Computed values

[PBE] FeAl3 (iron trialuminide) (P42/mnm), compare: mixture: volume per atom (PBE) = 15.63 A^3/atom, formation energy (DFT-PBE) = -0.323 eV per atom; vs observed: FeAl3 (C2/m): formation enthalpy -25 kcal/mol (298 K)